When the etch step (*Si)2SiF2 + HF(g) → (*Si)SiF3 + *SiH (HF breaking the Si-Si back bond; once the site has reacted with 1 HF) on Si(111):H with one H per top Si (1.15 nm² supercell) is calculated with ωB97M-V//r2SCAN+rVV10 with a CCSD(T) cluster correction (remark: r2SCAN+rVV10 missed its lab check on barriers), the E(TS) − E(adsorbed state) is 1.62 eV, the transition-state energy relative to the separated reactants is 1.38 eV and the activation energy of the reverse reaction is 2.65 eV.

We ran r2SCAN+rVV10 on Ce-doped t-ZrO2 (P42/nmc, 25% Ce on cation sites) (stress-free, Zr24Ce8O64 SQS supercell, one configuration) and found that its density is 6.387 g/cm³ and its effective polar phonon frequency is 218 cm^-1.

When Ru_In in cubic indium(III) oxide (Wyckoff 8a site, 6-fold coordinated by O, mean neighbour distance 2.18 Å) is calculated with HSE06 (remark: less sure for a partly filled d or f shell; a charge may not be stable; the carriers may be the host's own; the host's gap may be too narrow), the triple donor level (3+/2+) above Ev is 0.00 eV and the triple donor level (3+/2+) below Ec is 2.60 eV.

When the reaction B-N + HF → B-F + H-N of one molecule with one B-N bond in Si28B24N54C8H10 model of amorphous SiBCN with 8 at.% hydrogen (for cleavage of one typical B–N bond of length 1.46 Å, B center bound to 3 N, departing N bound to 1 B and 2 Si, angles at N of 81° and 83° to the bond) is calculated with r2SCAN+rVV10 (remark: barely checked against measurements; the glass is a bond-switching model; this glass's gap and easiest reactions may be those of defects; probably about 0.2 eV too low, to judge by coupled cluster on molecules; the highest of 2 saddles; next to no barrier is left with zero-point energy; a higher saddle may lie on the way), the activation energy relative to the molecule's lowest-energy state next to the bond is 0.03 eV.

We ran RPBE//rev-vdW-DF2 on the reaction Al(CH3CH(CH3)O)(N(CH3)2)* → Al(CH3CH(CH3)O)* + N(CH3)2* on Al-terminated Al3Ti(110) (remark: this method puts whole depositions too far uphill) and found that its surface reaction energy ΔE, each adsorbate in its own cell is 0.38 eV.

We ran PBE0-D3(BJ) on the gas-phase reaction TeMeEt → TeMe + Et and found that its d(Te-C) to the leaving ligand in the reactant is 2.149 angstrom, its total Wiberg-Mayer bond index to the leaving ligand is 0.97, its relaxed force constant of the dissociating bond is 208 N/m, its Bader charge of the leaving ligand in the reactant is -0.19 e and its unrelaxed electronic dissociation energy is 273 kJ mol⁻¹.

We ran transition-state theory on ωB97M-V//r2SCAN+rVV10 on the reaction O-H* + Mo(C6H6)2 → O-Mo(C6H6)(C6H6·H)* on amorphous SiO2 with 4.1 OH per nm² (1.45 nm² cell, gas at 10 Pa) (remark: r2SCAN+rVV10 missed its lab check on sticking probabilities; a lower path may exist; a structure isn't fully relaxed; one patch of a glass that a learned potential made; the product can fall back, so it assumes a further step that takes 1 s; the slab has a lower form) and found that its log₁₀ of the net reaction rate per surface site (s⁻¹) at 150 °C, side reactions ignored is -4.0, its log₁₀ of the net reaction rate per surface site (s⁻¹) at 250 °C, side reactions ignored is -5.9, its log₁₀ of the net reaction rate per surface site (s⁻¹) at 350 °C, side reactions ignored is -7.2 and its log₁₀ of the net reaction rate per surface site (s⁻¹) at 450 °C, side reactions ignored is -8.1.

We ran HSE06-D3(BJ)//r2SCAN+rVV10 on a full inhibitor layer of 1,2,4-triazole (bound by triazole + OH* → C2H2N3* + H2O) on OH-terminated amorphous Al2O3 (7.2 OH nm⁻²) (surface cell area 1.11 nm², 2.7 molecules nm⁻²) (remark: r2SCAN+rVV10 missed its lab check on layers' densities and losses; another form might fill its gaps; one patch of a glass that a learned potential made; sensitive to the site; some protons have moved; the slab has a lower form) and found that its mean energy of reaction per molecule is -0.57 eV and its reaction energy for returning the most weakly bound molecule to the layer is -0.43 eV.

When Cr on Si's site in 4H-SiC (P63mc) (4H polytype, charge +1, spin 1/2, on the hexagonal site of Si, about C1 symmetry, nucleus: Si with 4 C at 1.88 to 1.91 Å, 3.1 Å from the atom with the most spin, mean of 3 alike) is calculated with HSE06, the spin density integrated over the atom's Voronoi cell is 0.005 electrons, the l = 0 projected spin population in the atom's PAW sphere is 0.002 electrons, the l = 1 component of the spin population in the atom's PAW sphere is 0.003 electrons and the d-orbital spin population in the atom's PAW sphere is -0.001 electrons.

We ran r2SCAN+rVV10//rev-vdW-DF2 on CH3CH2I adsorbed on Ir(111) precovered with 1.9 hfac per nm² (1.61 nm² cell, hfac: hexafluoroacetylacetonate) (remark: the same calculation in rev-vdW-DF2 missed its lab check on clean surfaces; the clean surface's cell may differ in width) and found that its ΔΔE_ads vs. clean surface (positive = weaker binding) is -0.18 eV.

When the reaction Mo(cht)(CO)3 → Mo(cht)(CO)2* + CO* (Mo(cht)(CO)3 = tricarbonyl(cycloheptatriene)molybdenum) at a full inhibitor layer of butylphosphonic acid (bound by BuPO3H2 → PC4H10O3* + ½ H2; 5.9 per nm²), less one molecule per cell, on bare Mo(110) (1.54 nm² cell, gas at 10 Pa) is calculated with transition-state theory on r2SCAN+rVV10 (remark: not checked against measurements; from a constrained structure, not a true saddle; the final products' energy is unknown; the inhibitors move aside, over an unknown barrier; the reference layer relaxed to a lower form; with estimated vibrations), the log₁₀ of the net reaction rate per surface site (s⁻¹) at 150 °C, side reactions ignored is -90.4, the log₁₀ of the net reaction rate per surface site (s⁻¹) at 250 °C, side reactions ignored is -74.0 and the log₁₀ of the net reaction rate per surface site (s⁻¹) at 350 °C, side reactions ignored is -62.8.

We ran optB88-vdW//rev-vdW-DF2 on the reaction CuI* → Cu* + I* on Al-terminated θ-CuAl2(001) precovered with 10.9 Al per nm² (1.46 nm² cell) (remark: the same calculation in rev-vdW-DF2 missed its lab check on clean surfaces' barriers; the saddle has no imaginary mode on a rigid slab) and found that its reverse reaction barrier with respect to separately adsorbed products is 0.47 eV, its apparent activation energy relative to the gas-phase reactant is -3.37 eV and its change in apparent activation energy relative to the clean surface, both measured from the gas phase is -0.47 eV.